First-principles data

We ran HSE06 on NiAg₄Al₅ (P4/mmm, tetragonal) and found that its density of states within about 0.2 eV of the Fermi level is 0.243 states/eV per atom.

We ran BEEF-vdW on Pt2Al3 (I4/mmm) and found that its volume is 15.2 Å³/atom.

When RePd₂ (Cmcm, orthorhombic) is calculated with CHGNet 0.3.0 (machine-learned potential) (remark: without LO-TO splitting), the top optical phonon is 198 cm-1.

When LaInAlSn (Pmmm, orthorhombic) is calculated with PET-OMAD-S (machine-learned potential) (remark: without LO-TO splitting), the top optical phonon is 188 cm-1.

We ran optPBE-vdW on In₆PSb₅ (C222, orthorhombic) and found that its lowest optical phonon at the zone centre (negative if imaginary) is 33.29 cm⁻¹.

When AlGa₂ (Fd-3m, cubic) is calculated with PBEsol+SOC, the density of states within about 0.2 eV of the Fermi level is 0.393 states/eV per atom.

We ran PET-OMat-S (machine-learned potential) on CsZnCuSe₂ (Cmme, orthorhombic) and found that its shear modulus (Hill average) is 8.30 GPa, its Young's modulus (Hill average) is 21.55 GPa, its Poisson's ratio (Hill average) is 0.298, its longitudinal speed of sound in a polycrystal is 2.439 km/s, its transverse speed of sound in a polycrystal is 1.308 km/s and its elastic Debye temperature is 142.0 K.

We ran PBEsol on MoCo₂ (Immm, orthorhombic) ((001)-plane biaxial strain: +1%) and found that its net moment is 0.35 μB/atom.

When SrBaSi (P42/mmc) is calculated with PET-OMat-S (machine-learned potential), the elastic constant C44 is 6.79 GPa, the Poisson's ratio (Hill average) is 0.284, the longitudinal speed of sound in a polycrystal is 3.381 km/s, the transverse speed of sound in a polycrystal is 1.856 km/s and the elastic Debye temperature is 179.9 K.

We ran GFN1-xTB (tight binding) on AgCu₂I₄ (P-42m, tetragonal) ((001)-plane biaxial strain: +2.4%) and found that its energy relative to the unstrained cell is 3.401 meV/atom and its mean in-plane stress, positive in tension is 0.649 GPa.

When Co2Al2PbSi (Imma) is calculated with rev-vdW-DF2, the density of states within about 0.4 eV of the Fermi level is 0.458 states/eV per atom, the spin polarisation near the Fermi level is 7.22 % and the largest spin moment on one atom is 0.522 μB.

We ran N12 on CuZn5 (R32) and found that its density of states within about 0.2 eV of the Fermi level is 0.168 states/eV per atom.